DFT results

When YCu2 on an AlP(001) substrate is calculated with r2SCAN with HSE06 band edges (remark: this method failed its lab check), the n-type barrier height is 0.07 eV and the p-type barrier height is 2.19 eV.
When NbRuSb(110) grown on MnO2(110) is calculated with r2SCAN+rVV10, the work of separation per unit area is 3.06 J m-2, the shortest interatomic distance across the interface is 1.87 Å and the interfacial dipole is -2.96 eV.
When an Y0.6Be0.4O1.3 gate dielectric on 4H-SiC is calculated with r²SCAN (remark: a learned potential made the glass), the dielectric film density is 4.478 g cm⁻³ and the electronic dielectric constant of the gate insulator is 3.531.
We ran r2SCAN+rVV10 on I-42d SiO2(001), distorted by relaxation, on Im-3m Ta(100) (remark: this method missed its lab check) and found that its cross-plane DC dielectric constant of the film is 3.92.
When a film of Zr3GeO8(001) on Gd2Ti2O7(100) is calculated with r2SCAN+rVV10 with HSE06 band edges (remark: 4f levels left out), the VBO (Zr3GeO8 relative to Gd2Ti2O7) is 0.65 eV and the CBO (Zr3GeO8 relative to Gd2Ti2O7) is 1.87 eV.
When Cd(0001) on HfO2(001) (baddeleyite structure) is calculated with r2SCAN+rVV10 with HSE06 band edges, the n-type barrier height is 1.46 eV.
We ran r2SCAN+rVV10 on ScAs(100) grown on LaRhO3(001) (remark: this method failed a lab check: work of separation) and found that its work of separation per unit area is 1.57 J m-2.
We ran r2SCAN+rVV10 with HSE06 band edges on the ZrPtGe(001)/Ba3P14(011) interface (remark: this method failed a lab check: a barrier's change between two metals on one substrate) and found that its n-type barrier height is 0.87 eV and its p-type barrier height is 1.57 eV.
When a film of MgGeP2(001) on CdGeAs2(100) is calculated with HSE (remark: not checked against measurements), the VBO (MgGeP2 relative to CdGeAs2) is -0.68 eV and the CBO (MgGeP2 relative to CdGeAs2) is 0.95 eV.
We ran r2SCAN+rVV10 on I-42d CuInSe2(103) on I-42d AgAlSe2(103), fit 2 (remark: not checked against measurements) and found that its VBO (CuInSe2 relative to AgAlSe2) is 0.83 eV and its CBO (CuInSe2 relative to AgAlSe2) is -0.93 eV.
When Ru2Si on Si(110), with segregated Te is calculated with r²SCAN, the interfacial energy per unit area (γ_int) is -0.18 J m-2.
When single-layer phosphorene supported on In(001) is calculated with r2SCAN+rVV10 with HSE06 band edges (remark: this method failed a lab check: a barrier's change between two contacts, against spectra), the n-type barrier height is 0.313 eV and the p-type barrier height is 1.205 eV.